Calculated properties

With DFT-PBE, we obtain for the (100) surface of Cd3STe2 (I-4m2) (9.1 Å film) an average distance from each atom to its closest neighbor of 2.679 Å, a distance between the top and bottom atomic planes of the slab of 7.382 Å and a shortest interatomic distance of 2.513 Å.
Calculations on Cu3Ni(111) surface (Pm-3m, No. 221) (film 6.1 angstroms in thickness) with DFT-PBEsol yield an average distance from each atom to its closest neighbor of 2.477 Å, a distance between the top and bottom atomic planes of the slab of 4.066 Å and a shortest interatomic distance of 2.456 Å.
Calculations on Si2CN4(100) surface (Aea2, No. 41) (film 11.1 angstroms in thickness) with DFT-PBE yield an average distance from each atom to its closest neighbor of 1.487 Å, a distance between the top and bottom atomic planes of the slab of 9.561 Å and a shortest interatomic distance of 1.201 Å.
With DFT-PBE, we obtain for the (010) surface of In4GaSb5 (Cm) (7.0 Å film) an average distance from each atom to its closest neighbor of 2.800 Å, a distance between the top and bottom atomic planes of the slab of 5.269 Å and a shortest interatomic distance of 2.674 Å.
With DFT-PBEsol, we obtain for wurtzite gallium(III) antimonide(11-20) surface (film 6.5 angstroms in thickness) an average distance from each atom to its closest neighbor of 2.635 Å, a distance between the top and bottom atomic planes of the slab of 4.794 Å and a shortest interatomic distance of 2.618 Å.
Calculations on ordered Hf0.5Zr0.5O2(010) surface (P21/m, No. 11) (film 7.1 angstroms in thickness) with DFT-PBEsol yield an average distance from each atom to its closest neighbor of 2.008 Å, a distance between the top and bottom atomic planes of the slab of 5.677 Å and a shortest interatomic distance of 1.982 Å.
Calculations on Pb2CdAs2(100) surface (Cmc21, No. 36) (film 4.5 angstroms in thickness) with DFT-PBE yield an average distance from each atom to its closest neighbor of 2.737 Å, a distance between the top and bottom atomic planes of the slab of 3.896 Å and a shortest interatomic distance of 2.626 Å.
Calculations on Ti3Pb(0001) surface (P63/mmc, No. 194) (film 4.7 angstroms in thickness) with DFT-r2SCAN yield an average distance from each atom to its closest neighbor of 2.780 Å, a distance between the top and bottom atomic planes of the slab of 3.240 Å and a shortest interatomic distance of 2.692 Å.
With DFT-PBEsol, we obtain for the (100) surface of IrNiGe2 (Pmn21) (5.4 Å film) an average distance from each atom to its closest neighbor of 2.378 Å, a distance between the top and bottom atomic planes of the slab of 3.548 Å and a shortest interatomic distance of 2.332 Å.
With PBE+D3(BJ), we obtain for a sheet of hexagonal gallium monotelluride (1 ML) an average distance from each atom to its closest neighbor of 2.563 Å, an out-of-plane distance between the outermost atoms of 5.012 Å and a lattice constant a of 4.078 Å.
With DFT-PBEsol, we obtain for bcc elemental potassium(111) surface (film 10.5 angstroms in thickness) an average distance from each atom to its closest neighbor of 4.413 Å, a distance between the top and bottom atomic planes of the slab of 9.029 Å and a shortest interatomic distance of 4.337 Å.
With DFT-PBEsol, we obtain for rocksalt baria(001) surface (film 11.2 angstroms in thickness) an average distance from each atom to its closest neighbor of 2.583 Å, a distance between the top and bottom atomic planes of the slab of 8.261 Å and a shortest interatomic distance of 2.567 Å.